Calculated properties

Q: What does rev-vdW-DF2 give for the loss of one O atom from adsorbed MoOCl₄ to the Mo(110) surface, leaving MoCl₄* and O*, at a silicon precoverage of 10.7 atoms per nm² (lateral cell area: 1.12 nm²)?
A: The dTS(Mo-O), breaking bond is 2.12 Å, the magnitude of the TS imaginary frequency with the slab atoms held fixed is 40 cm⁻¹, the net adsorbate charge at the transition state from Bader analysis is -2.14 e and the ZPE difference between transition state and initial state is -0.02 eV.